B on Si's site with added H near the interface of HfO2/SiO2 on Si0.75Ge0.25(001) strained to Si, 3.1 Å inside Si0.75Ge0.25 from interface 1, the top Si0.75Ge0.25 (001) surface capped by SiO2 / HISS (remark: one site in one model; shallow levels aren't counted) / stable charge across the gap of Si0.75Ge0.25 0.00 e
an O vacancy near the interface of SiO2 on Si0.75Ge0.25(001) strained to Si, 1.8 Å into the amorphous SiO2 from interface 1, at a site bonded to 2 Si / HSE06 hybrid DFT (remark: one site in one model; shallow levels aren't counted) / stable charge across the gap of Si0.75Ge0.25 0.00 e